DFT results

We ran DFT (PBEsol) on Y$_4$ScAlN$_6$ (C2/m) (remark: doubtful: the cell and its end members may not have kept one structure) and found that its Y$_2$ScN$_3$–Y$_2$AlN$_3$ mixing energy (Immm endmembers as reference) is 16.51 meV atom⁻¹.
We ran DFT (PBEsol) on M-type lutetium tantalate (biaxial ε$_∥$ = -0.8%, (001) plane) and found that its strain-induced change in total energy is 1.263 meV atom⁻¹ and its average in-plane stress (tensile positive) is -2.187 GPa.
We ran PET-MAD-S 1.6 (machine-learned potential) on SrAuP (P$\bar{6}$m2) (remark: without LO-TO splitting) and found that its highest phonon wavenumber at q = 0 (without LO–TO splitting) is 209 cm-1.
We ran SOGGA on MgCdB$_4$C$_4$ (P2/m) and found that its hole conductivity effective mass (directional harmonic mean) is 0.905 m0 and its ω$_{max}$(Γ) of the simulation cell is 1148 cm-1.